1. zirconium platinum silicide Zr4PtSi4 (#12): phonons alone in r²SCAN, at 300 K electron λ_mfp (300 K, r2SCAN) 5.1 nm